Crystal & Symmetry & Method & Computed bandgap [eV] \\
\hline
tetragonal MnRhAsO & P4/nmm & DFT-HSE06 & 0.0 \\
rhombohedral Na2AgRhBr6 & R3 & DFT-HSE06 & 2.3 \\
rhombohedral CdTeF6 & R-3 & DFT-HSE06 & 4.5 \\
monoclinic MgSi & P2_1/m & DFT-HSE06 & 0.0 \\
trigonal AgTa(AsO4)2 & P-3m1 & DFT-HSE06 & 4.6 \\
monoclinic CaRuBO5 & C2/c & DFT-HSE06 & 1.9 \\
LiSr2NTe & P4/mmm & DFT-r2SCAN & 0.4 \\
triclinic Sr16V12O39 & P1 & DFT-HSE06 & 1.4 \\
CeNbN3 & P21/m & DFT-HSE06 & 2.1 \\
orthorhombic RbTlPb2F6 & Amm2 & DFT-HSE06 & 4.2 \\
monoclinic La4CoPd & C2/c & DFT-r2SCAN & 0.0 \\
AgMgRhCl6 & P-31c & DFT-r2SCAN & 1.8 \\
rhombohedral PdAu6Zn8 & R-3 & DFT-r2SCAN & 0.0 \\
orthorhombic CaZn2Ti2O7 & Imm2 & DFT-r2SCAN & 3.1 \\
orthorhombic Zr2FeSi2 & Immm & DFT-r2SCAN & 0.0 \\
tetragonal BaPdPtGa2 & P4/nmm & DFT-r2SCAN & 0.0 \\